DFT results

monoclinic Pt2GeO6 in C2/m, No. 12 was studied in rVV10, where its bulk elastic modulus equals 83 GPa.
Within MACE-MPA-0 (machine-learned potential), trigonal HfTi3Al2 in P-3m1, No. 164 is found to have a lowest zone-center optical phonon frequency (negative if imaginary) of 117.9 cm-1.
SrLaAg2As2 in P-3m1 was studied in hybrid DFT (HSE06), where its lowest zone-center optical phonon frequency (negative if imaginary) equals 74.44 cm-1.
orthorhombic Ti2Rh4SiGe in Cmmm, No. 65 (biaxially strained by +0.75% in the (001) plane) was studied in DFT (r2SCAN), where its density of states N(E) averaged over approximately EF ± 0.2 eV equals 0.357 states/eV per atom, its strain energy per atom equals 2.352 meV atom⁻¹ and its avg. in-plane stress (+ = tension) equals 3.588 GPa.
Within DFT (r2SCAN), tetragonal Nb8Cr in I4/mmm, No. 139 is found to have a density of states N(E) averaged over approximately EF ± 0.2 eV of 1.313 states/eV per atom.
Within DFT-PBEsol, rhombohedral Sc2GaP in R-3m, No. 166 is found to have an E_f of -0.99 eV atom⁻¹.
Within DFT (r2SCAN), SrMn2Bi2 in P-3m1 (remark: not the ground state) is found to have a lowest zone-center optical phonon frequency (negative if imaginary) of 46.43 cm-1.
Within HSE06+BSE, trigonal InAl2N3 in P-3m1, No. 164 (at 3 GPa) is found to have a refractive index at 589 nm including excitonic effects of 2.492.
Within BLYP, hexagonal K2HfH6 in P-62m, No. 189 (remark: without LO-TO splitting) is found to have an ω_max(Γ) of 1381 cm-1.
rhombohedral Ge3Sn2S3Se2 in R3m, No. 160 (at 2 GPa) was studied in optB88-vdW, where its mean atomic volume equals 23.6 Å3/atom.
Within TASK, trigonal SrPbSO6 in P312, No. 149 (remark: doubtful) is found to have a mh* (harmonic average over directions) of 5.056 mₑ.
rhombohedral Ag3ScCl6 in R-3, No. 148 was studied in DFT (r2SCAN), where its max. Γ phonon freq. (computed cell) equals 287.1 cm-1.
Within PET-OMAD-S (machine-learned potential), tetragonal NbRhAg2 in P4/mmm, No. 123 is found to have a mean atomic volume of 16.1 Å3/atom.
tetragonal CsK2AgO2 in I4/mmm, No. 139 was studied in PBEsol+D3, where its mh* (harmonic average over directions) equals 2.218 mₑ.
orthorhombic TiIr2 in Cmmm, No. 65 was studied in DFT-PBEsol, where its density ρ equals 16.74 g cm⁻³, its mean nearest-neighbour (NN) spacing equals 2.664 Å, its a equals 3.842 Å, its cell length b equals 11.81 Å, its lattice parameter c equals 3.781 Å and its ⟨dNN⟩ (Ir site, 12-fold coordination) equals 2.718 Å.
Within DFT (r2SCAN), tetragonal Hf2Ta2CN3 in P4mm, No. 99 is found to have a density of states N(E) averaged over approximately EF ± 0.2 eV of 0.311 states/eV per atom.
Within DFT (r2SCAN), CuAlSe2 in P42/m (+2.25% biaxial strain in the (001) plane) (remark: doubtful: two programs disagree under PBEsol) is found to have a lowest zone-center optical phonon frequency (negative if imaginary) of 52.66 cm-1.
ε1-Cu3Ge in Pmmn, No. 59 (uniaxial strain ε = -0.5% along [001]) was studied in DFT-PBEsol, where its density of states N(E) averaged over approximately EF ± 0.2 eV equals 0.274 states/eV per atom, its strain energy per atom equals 0.070 meV atom⁻¹ and its uniaxial stress (tension positive) equals -0.552 GPa.
Within DFT-PBEsol, hexagonal Mg2PtAl in P63/mmc, No. 194 (remark: without LO-TO splitting) is found to have an ω_max(Γ) of 344 cm-1.
Within r2SCAN+rVV10+SOC, ZrSnSe2Te2 in P3m1 is found to have a theoretical Eg of 0.00 eV.
Within DFT (r2SCAN), cubic Cu3Cd in Pm-3m, No. 221 is found to have a density ρ of 9.283 g cm⁻³, a mean nearest-neighbour (NN) spacing of 2.676 Å, an a of 3.785 Å and a ⟨dNN⟩ (Cu site, 12-fold coordination) of 2.676 Å.
ε-TaN in P-62m, No. 189 (biaxially strained by +0.8% in the (0001) plane) was studied in DFT-PBEsol (remark: without LO-TO splitting), where its ω_max(Γ) equals 685 cm-1.
orthorhombic TiPt4Al in Cmmm, No. 65 (at the lattice parameters of TiCu4Al) was studied in hybrid DFT (HSE06), where its density of states N(E) averaged over approximately EF ± 0.2 eV equals 0.413 states/eV per atom.
Within revTPSS, orthorhombic Sc5GaN6 in Pmmm, No. 47 (remark: doubtful: it includes the strain energy of another functional's geometry) is found to have an E_f of -1.66 eV atom⁻¹.